Computed values

- In5AlP2As4 (space group Pm), -2.4% biaxial strain in the (001) plane: PBE0 calculated smallest direct gap 1.561 eV
- In3GaSbAs3 (space group Pm), -2.25% biaxial strain in the (001) plane: PBE+D3 volume 28 Å³ per atom
- wurtzite zinc(II) sulfide (space group P63mc): GGA-PBE lowest optical phonon at the zone centre (negative if imaginary) 67.03 cm⁻¹
- Ta2O5 (tantalum(V) oxide) (space group I4/mmm), at 7.5 GPa: HSE06@PBE calculated band gap 3.6 eV [experiment: Ta2O5 (phase not stated): band gap = 4.0 eV (n-type)]
- AuCuSn2 (space group P-3m1): GGA-PBE formation energy -0.1 eV per atom
- Zr5Te2Se2 (space group C2/m): MACE-MPA-0 (machine-learned potential) shear modulus (Hill average) 36.11 GPa, Young's modulus (Hill average) 91.49 GPa
- ordered Ta0.75Nb0.25Ru (space group Pmmm): GGA-PBEsol volume 16 Å³ per atom
- ordered Ga0.5Al0.5Sb (space group Pmc21), +1.8% shear strain between [100] and [010]: GGA-PBE energy relative to the unstrained cell 0.906 meV/atom, shear stress 0.532 GPa
- cubic lead zirconium oxide: HSEsol calculated smallest direct gap 3.368 eV
- ordered Hf0.5Zr0.5O2 (space group P-4m2), +0.8% uniaxial strain along [001]: GGA-PBEsol calculated band gap 4.3 eV
- Ir2TlSi2 (space group P-3m1): PET-OMat-S (machine-learned potential) bulk modulus 122 GPa
- Mg3Sb2P4 (space group P-43m), +3.6% biaxial strain in the (001) plane, other dimensions held: GGA-PBEsol (remark: without LO-TO splitting) highest zone-center phonon frequency 289 cm⁻¹
- Sr2TiNbO6 (space group P4/mmm): MACE-MPA-0 (machine-learned potential) bulk modulus 168 GPa
- LaY2ScO6 (space group R3), +2% uniaxial strain along [11-20]: MACE-MPA-0 (machine-learned potential) energy relative to the unstrained cell 3.159 meV/atom, uniaxial stress, positive in tension 3.523 GPa
- Pb2FeNbO6 (space group P4/mmm), +0.8% biaxial strain in the (001) plane: MACE-MPA-0 (machine-learned potential) volume 13 Å³ per atom
- Ruddlesden-Popper dibarium stannate, +3% biaxial strain in the (110) plane, other dimensions held: BLYP energy relative to the unstrained cell 20.66 meV/atom, mean in-plane stress, positive in tension 5.659 GPa
- MnFe5Ni6 (space group P4/mmm), -3% biaxial strain in the (001) plane, other dimensions held: GGA-PBE net magnetic moment 1.4 μB per atom
- ordered Ge0.375Si0.625 (space group Amm2), +4.5% biaxial strain in the (001) plane: Tersoff (force field) volume 22 Å³ per atom
- LuNbN2Br2, two-dimensional (2D) nanosheet, on the lattice of ScNbN2Br2: HSE (remark: doubtful) electron affinity 5.6 eV
- BP (boron monophosphide) (space group F-43m), on the lattice of BAs: HSE06@PBE calculated band gap 2.1 eV [experiment: unstrained BP (F-43m): band gap = 2.0 eV (298 K)]
- SnSi5C4Ge2 (space group P3m1): PBE+D3(BJ) calculated band gap 0.0 eV
- Al4PAs3 (space group I-42m): r²SCAN volume 22 Å³ per atom
- NbC (niobium(IV) carbide) (space group F-43m): GGA-PBE (remark: doubtful: it includes the strain energy of another functional's geometry) energy relative to the rocksalt structure 572.6 meV/atom
- DyTaO4 (space group P2/c): HSE03 largest spin moment on one atom 4.941 μB
- LaScIn6 (space group P4/mmm), +3.6% biaxial strain in the (001) plane: SevenNet-l3i5 (machine-learned potential) energy relative to the unstrained cell 9.554 meV/atom, mean in-plane stress, positive in tension 1.571 GPa
- Pb3P2As4I4 (space group P3m1): r²SCAN (remark: doubtful) density of states within about 0.4 eV of the Fermi level 0.542 states/eV per atom
- PbHgSeTe (space group R3m): PET-OMat-S (machine-learned potential) lowest optical phonon at the zone centre (negative if imaginary) 35.64 cm⁻¹
- ordered Mg0.5Zn0.5O (space group Cm), -1.2% uniaxial strain along [010]: SevenNet-0 (machine-learned potential) volume 12 Å³ per atom
- wurtzite aluminium antimonide (space group P63mc), +2.4% biaxial strain in the (0001) plane: GW (G0W0 from PBE) calculated smallest direct gap 1.014 eV [experiment: unstrained AlSb (F-43m): smallest direct gap = 2.22 eV (300 K)]
- NaSbTe2 (space group R-3m): PBE+D3(BJ) (remark: doubtful) lowest optical phonon at the zone centre (negative if imaginary) 85.90 cm⁻¹
- ZnHgAsBr (space group R3m): GGA-PBEsol volume 27 Å³ per atom
- MgBeZn2S4 (space group R3m), -2.4% uniaxial strain along [1-100]: GGA-PBEsol lattice constant a 3.688 Å, lattice constant c 37.20 Å, density 3.271 g/cm³, mean distance to the nearest neighbour 2.239 Å, shortest distance from Be to its first shell of neighbours 2.077 Å, longest distance from Be to its first shell of neighbours 2.249 Å